Computed values

crystal, system, theory, remark, result
amorphous indium gallium oxide with an atomic In:Ga ratio of 1:5, "O atom (bonded to 3 Ga; 2.70 Å from the defect) at an O vacancy holding one H (charge -1; as H on metal; the missing O was bonded to 3 Ga; nearest metals Ga at 1.9 Å, Ga at 2.1 Å, Ga at 2.2 Å, Ga at 3.2 Å and Ga at 3.3 Å)", LAK on r²SCAN geometries, "such values missed their lab check; a learned potential made the glass; metals trap two of the electrons, and in HSE06 such forms are almost never as stable as charge +1", nuclear quadrupole coupling constant C_Q of ¹⁷O 4.91 MHz
amorphous InGaZnO4 (cooled at 3 K/ps), "O atom (bonded to 1 In and 2 Ga; 3.44 Å from the defect) at interstitial H (charge -1; as a hydroxyl; nearest metals Ga at 2.4 Å, Zn at 2.4 Å, In at 2.5 Å, In at 2.8 Å and Ga at 3.3 Å)", HSE06 on r²SCAN geometries, "such values missed their lab check; a learned potential made the glass; it may ionize in a larger cell; metals trap two of the electrons, and in HSE06 such forms are almost never as stable as charge +1; includes a lasting rearrangement of the glass", nuclear quadrupole coupling constant C_Q of ¹⁷O 4.69 MHz
amorphous indium gallium oxide with an atomic In:Ga ratio of 1:1, "O atom (bonded to 2 In and 1 Ga at 1.87 to 2.12 Å), pristine structure from quench run 5", HSE06 on r²SCAN geometries, such values missed their lab check; a learned potential made the glass, nuclear quadrupole coupling constant C_Q of ¹⁷O 6.31 MHz
amorphous In-Ga-Zn-O (In:Ga:Zn = 1:3:6), "O atom (bonded to 1 In, 1 Ga and 2 Zn; 2.68 Å from the defect) at an O vacancy with one H 2.3 Å away (charge -1; as H on metal; the missing O was bonded to 1 Ga and 3 Zn; the metals nearest to the vacant site are Ga at 1.5 Å, Zn at 1.7 Å, Zn at 1.7 Å, Zn at 2.6 Å and In at 3.4 Å)", HSE06 on r²SCAN geometries, "such values missed their lab check; a learned potential made the glass; metals trap two of the electrons, and in HSE06 such forms are almost never as stable as charge +1; the sign means little, as η is near 1", nuclear quadrupole coupling constant C_Q of ¹⁷O -3.03 MHz
amorphous gallium zinc oxide with an atomic Ga:Zn ratio of 5:1, "O atom (bonded to 3 Ga; 3.36 Å from the defect) at an O vacancy (charge +2; the missing O was bonded to 3 Ga; nearest metals Ga at 2.6 Å, Ga at 2.7 Å, Ga at 2.8 Å, Ga at 3.0 Å and Ga at 3.4 Å)", HSE06 on r²SCAN geometries, such values missed their lab check; a learned potential made the glass, nuclear quadrupole coupling constant C_Q of ¹⁷O 5.24 MHz
amorphous indium gallium oxide with an atomic In:Ga ratio of 1:2, "O atom (neighbours Ga at 1.81 Å (which has 4 O), Ga at 1.85 Å (4 O), In at 2.15 Å (6 O); 3.62 Å from the defect) at an O vacancy with one H 2.7 Å away (charge -1; as H on metal; the missing O was bonded to 1 In and 2 Ga; the metals nearest to the vacant site are Ga at 0.8 Å, In at 2.3 Å, Ga at 2.8 Å, Ga at 3.2 Å and Ga at 3.5 Å)", HSE06 on r²SCAN geometries, "such values missed their lab check; a learned potential made the glass; metals trap two of the electrons, and in HSE06 such forms are almost never as stable as charge +1", nuclear quadrupole coupling constant C_Q of ¹⁷O 5.41 MHz; ηQ 0.12
amorphous In-Ga-Zn-O (In:Ga:Zn = 3:2:1), "O atom (bonded to 2 In, 1 Ga and 1 Zn; 3.38 Å from the defect) at an O vacancy holding one H (charge +1; as H on metal; the missing O was bonded to 2 In, 1 Ga and 1 Zn; nearest metals Ga at 1.8 Å, Zn at 2.1 Å, In at 2.2 Å, In at 2.5 Å and In at 3.4 Å)", LAK on r²SCAN geometries, such values missed their lab check; a learned potential made the glass, nuclear quadrupole coupling constant C_Q of ¹⁷O 1.43 MHz
amorphous In-Ga-Zn-O (In:Ga:Zn = 10:1:1), "O atom (bonded to 4 In; 3.08 Å from the defect) at interstitial H (charge -1; as a hydroxyl; nearest metals In at 2.4 Å, In at 2.5 Å, In at 2.7 Å, In at 2.9 Å and Ga at 3.2 Å)", HSE06 on r²SCAN geometries, "such values missed their lab check; a learned potential made the glass; it may ionize in a larger cell; metals trap two of the electrons, and in HSE06 such forms are almost never as stable as charge +1; includes a lasting rearrangement of the glass; the sign means little, as η is near 1", nuclear quadrupole coupling constant C_Q of ¹⁷O -3.49 MHz
amorphous In-Ga-Zn-O (In:Ga:Zn = 2:3:1), "O atom (bonded to 2 In and 2 Ga; 3.08 Å from the defect) at an O vacancy holding one H (charge +1; as H on metal; the missing O was bonded to 2 In and 2 Ga; nearest metals In at 2.1 Å, Ga at 2.2 Å, Ga at 2.4 Å, In at 2.5 Å and Zn at 2.9 Å)", DFT (r2SCAN), such values missed their lab check; a learned potential made the glass, nuclear quadrupole coupling constant C_Q of ¹⁷O 3.35 MHz; ηQ 0.88
amorphous gallium zinc oxide with an atomic Ga:Zn ratio of 1:2, "O atom (bonded to 1 Ga and 2 Zn at 1.79 to 1.96 Å) (the higher in coupling of 2 such), pristine structure from quench run 6", DFT (r2SCAN), such values missed their lab check; a learned potential made the glass, nuclear quadrupole coupling constant C_Q of ¹⁷O 5.01 MHz; ηQ 0.81
glassy Ga₂O₃, "O atom (bonded to 3 Ga at 1.83 to 2.01 Å) (the 4th highest in coupling of 5 such), pristine structure from quench run 6", DFT (r2SCAN), such values missed their lab check; a learned potential made the glass, nuclear quadrupole coupling constant C_Q of ¹⁷O 4.96 MHz; ηQ 0.57
amorphous In-Zn oxide (In:Zn = 2:1), "O atom (bonded to 2 In and 1 Zn; to 3 In and 1 Zn without the defect; 2.99 Å from the defect) at interstitial H (charge +1; as a hydroxyl; nearest metals Zn at 2.4 Å, In at 2.6 Å, Zn at 2.8 Å, In at 2.9 Å and In at 2.9 Å)", HSE06 on r²SCAN geometries, such values missed their lab check; a learned potential made the glass, nuclear quadrupole coupling constant C_Q of ¹⁷O 3.70 MHz
amorphous In-Ga-Zn-O (In:Ga:Zn = 1:1:4), "O atom (bonded to 1 Ga and 3 Zn at 1.87 to 2.00 Å), pristine structure from quench run 5", DFT (r2SCAN), such values missed their lab check; a learned potential made the glass, nuclear quadrupole coupling constant C_Q of ¹⁷O 2.15 MHz; ηQ 0.48
amorphous In-Ga-Zn-O (In:Ga:Zn = 2:1:2), "O atom (bonded to 1 In and 3 Zn at 1.93 to 2.23 Å), pristine structure from quench run 7", HSE06 on r²SCAN geometries, such values missed their lab check; a learned potential made the glass, nuclear quadrupole coupling constant C_Q of ¹⁷O -1.77 MHz
amorphous indium zinc oxide with an atomic In:Zn ratio of 1:3, "O atom (bonded to 2 In and 1 Zn; 3.44 Å from the defect) at an O vacancy (charge 0; the missing O was bonded to 2 In and 1 Zn; nearest metals Zn at 1.2 Å, In at 1.9 Å, In at 2.1 Å, Zn at 3.2 Å and Zn at 3.4 Å)", DFT (r2SCAN), such values missed their lab check; a learned potential made the glass, nuclear quadrupole coupling constant C_Q of ¹⁷O 4.57 MHz; ηQ 0.28
amorphous In-Ga-Zn-O (In:Ga:Zn = 4:1:1), "O atom (bonded to 2 In and 2 Ga at 1.87 to 2.26 Å), pristine structure from quench run 5", HSE06 on r²SCAN geometries, "such values missed their lab check; a learned potential made the glass; the sign means little, as η is near 1", nuclear quadrupole coupling constant C_Q of ¹⁷O -0.97 MHz
amorphous indium zinc oxide with an atomic In:Zn ratio of 5:1, "O atom (bonded to 3 In and 1 Zn at 2.02 to 2.29 Å), pristine structure from quench run 4", DFT (r2SCAN), such values missed their lab check; a learned potential made the glass, nuclear quadrupole coupling constant C_Q of ¹⁷O 0.91 MHz; ηQ 0.16
amorphous gallium zinc oxide with an atomic Ga:Zn ratio of 1:5, "O atom (neighbours Ga at 1.89 Å (which has 4 O), Zn at 1.97 Å (3 O), Zn at 2.06 Å (4 O), Zn at 2.28 Å (5 O); 2.22 Å from the defect) at an O vacancy (charge +2; the missing O was bonded to 4 Zn; nearest metals Zn at 2.1 Å, Zn at 2.4 Å, Zn at 2.6 Å, Zn at 3.0 Å and Ga at 3.2 Å)", LAK on r²SCAN geometries, such values missed their lab check; a learned potential made the glass; includes a lasting rearrangement of the glass, nuclear quadrupole coupling constant C_Q of ¹⁷O 2.59 MHz; ηQ 0.35
amorphous Ga-Zn oxide (Ga:Zn = 2:1), "O atom (bonded to 3 Ga; 3.97 Å from the defect) at an O vacancy (charge 0; the missing O was bonded to 2 Ga and 2 Zn; nearest metals Zn at 1.6 Å, Zn at 1.6 Å, Ga at 1.9 Å, Ga at 2.5 Å and Ga at 3.5 Å)", HSE06 on r²SCAN geometries, such values missed their lab check; a learned potential made the glass, nuclear quadrupole coupling constant C_Q of ¹⁷O 5.44 MHz
amorphous indium zinc oxide with an atomic In:Zn ratio of 1:2, "O atom (bonded to 2 In and 2 Zn; 3.72 Å from the defect) at an O vacancy holding one H (charge -1; as H on metal; the missing O was bonded to 4 Zn; nearest metals Zn at 1.6 Å, Zn at 1.6 Å, Zn at 1.8 Å, Zn at 2.1 Å and Zn at 3.3 Å)", DFT (r2SCAN), "such values missed their lab check; a learned potential made the glass; it may ionize in a larger cell; metals trap two of the electrons, and in HSE06 such forms are almost never as stable as charge +1", nuclear quadrupole coupling constant C_Q of ¹⁷O -1.39 MHz; ηQ 0.32
amorphous In-Ga-Zn-O (In:Ga:Zn = 1:4:1), "O atom (bonded to 3 Ga; 2.84 Å from the defect) at interstitial H (charge +1; as a hydroxyl; nearest metals Ga at 2.4 Å, Zn at 2.5 Å, In at 2.6 Å, In at 2.8 Å and Zn at 3.4 Å)", LAK on r²SCAN geometries, such values missed their lab check; a learned potential made the glass, nuclear quadrupole coupling constant C_Q of ¹⁷O 5.28 MHz
amorphous In-Ga-Zn-O (In:Ga:Zn = 3:1:2), "O atom (bonded to 1 In, 1 Ga and 1 Zn; 3.48 Å from the defect) at an O vacancy holding one H (charge -1; as H on metal; the missing O was bonded to 3 In; nearest metals In at 1.9 Å, In at 2.2 Å, In at 2.2 Å, Zn at 3.5 Å and Zn at 3.5 Å)", HSE06 on r²SCAN geometries, "such values missed their lab check; a learned potential made the glass; it may ionize in a larger cell; metals trap two of the electrons, and in HSE06 such forms are almost never as stable as charge +1; includes a lasting rearrangement of the glass", nuclear quadrupole coupling constant C_Q of ¹⁷O 5.49 MHz
amorphous In-Ga-Zn-O (In:Ga:Zn = 1:3:2), "O atom (bonded to 2 In and 1 Ga; 3.96 Å from the defect) at interstitial H (charge -1; as a hydroxyl; nearest metals Zn at 2.4 Å, Zn at 2.4 Å, Zn at 2.4 Å, Ga at 2.6 Å and In at 2.7 Å)", HSE06 on r²SCAN geometries, "such values missed their lab check; a learned potential made the glass; metals trap two of the electrons, and in HSE06 such forms are almost never as stable as charge +1; includes a lasting rearrangement of the glass", nuclear quadrupole coupling constant C_Q of ¹⁷O 4.17 MHz
amorphous In-Ga-Zn-O (In:Ga:Zn = 2:1:3), "O atom (bonded to 2 In and 2 Zn; to 3 In and 1 Zn without the defect; 2.03 Å from the defect) at an O vacancy (charge +2; the missing O was bonded to 1 In and 3 Zn; nearest metals Zn at 1.9 Å, Zn at 2.1 Å, In at 2.5 Å, Zn at 2.6 Å and Zn at 3.1 Å)", HSE06 on r²SCAN geometries, "such values missed their lab check; a learned potential made the glass; the sign means little, as η is near 1", nuclear quadrupole coupling constant C_Q of ¹⁷O 2.15 MHz
amorphous indium gallium oxide with an atomic In:Ga ratio of 2:1, "O atom (bonded to 3 In and 1 Ga at 1.91 to 2.46 Å), pristine structure from quench run 4", DFT (r2SCAN), "such values missed their lab check; a learned potential made the glass; the sign means little, as η is near 1", nuclear quadrupole coupling constant C_Q of ¹⁷O -2.27 MHz; ηQ 0.95
amorphous In-Ga-Zn-O (In:Ga:Zn = 5:1:3), "O atom (bonded to 2 In and 2 Zn; 3.28 Å from the defect) at an O vacancy (charge +2; the missing O was bonded to 2 In and 1 Ga; nearest metals In at 1.4 Å, In at 2.5 Å, Zn at 2.9 Å, Ga at 3.0 Å and Zn at 3.3 Å)", DFT (r2SCAN), such values missed their lab check; a learned potential made the glass; includes a lasting rearrangement of the glass, nuclear quadrupole coupling constant C_Q of ¹⁷O -2.32 MHz; ηQ 0.61
amorphous In-Ga-Zn oxide (In:Ga:Zn = 5:1:6), "O atom (of a hydroxyl; neighbours Zn at 2.02 Å (which has 4 O), Zn at 2.04 Å (5 O), In at 2.42 Å (5 O); H at 0.981 Å; 0.98 Å from the defect) at interstitial H (charge -1; as a hydroxyl; nearest metals Zn at 2.3 Å, Zn at 2.6 Å, In at 2.7 Å, In at 2.9 Å and In at 2.9 Å)", DFT (r2SCAN), "such values missed their lab check; a learned potential made the glass; it may ionize in a larger cell; metals trap two of the electrons, and in HSE06 such forms are almost never as stable as charge +1; includes a lasting rearrangement of the glass", nuclear quadrupole coupling constant C_Q of ¹⁷O -5.51 MHz; ηQ 0.40